Calculated properties

Calculations on a Mg-for-B substitution next to a B-site vacancy in zincblende boron nitride (charge -1, spin 1/2, about C1 symmetry, nucleus: B with 4 N at 1.50 to 1.58 Å, 1.53 Å from the atom with the most spin) with HSE06 hybrid DFT (remark: the ground state is unsure; in a test radical the isotropic part was over 25% off the all-electron value) yield an isotropic hyperfine parameter a for ¹¹B of -16.7 MHz and a dipolar hyperfine coupling T of ¹¹B (A∥ = a_iso + 2T) of 2.51 MHz.